{"formula": "iridium adatom on titanium (0001)", "xc": "DFT (PBEsol)", "remark": "the program warned about an electronic state", "distance to the nearest Ti atom (at its lowest site) [Å]": 2.34, "height above the clean surface's outermost atom (at its lowest site) [Å]": 1.61, "magnitude of its Hirshfeld spin moment (at its lowest site) [μB]": 0.00}
{"formula": "single Pt adatom on bare Ti-terminated TiN(111)", "xc": "rev-vdW-DF2", "distance to the nearest Ti atom (at its lowest site) [Å]": 2.51, "height above the clean surface's outermost atom (at its lowest site) [Å]": 1.88, "Bader charge (at its lowest site) [e]": -1.12, "magnitude of its Hirshfeld spin moment (at its lowest site) [μB]": 0.02}
{"formula": "single Ru adatom on the W(110) surface alloy with 25 at.% Ti in the outermost layer", "xc": "r2SCAN+rVV10", "remark": "the added element's arrangement is assumed", "distance to the nearest Ti atom (at the easiest hop's saddle) [Å]": 2.27, "height above the clean surface's outermost atom (at the easiest hop's saddle) [Å]": 1.69, "Bader charge (at the easiest hop's saddle) [e]": -0.68, "magnitude of its Hirshfeld spin moment (at the easiest hop's saddle) [μB]": 0.00}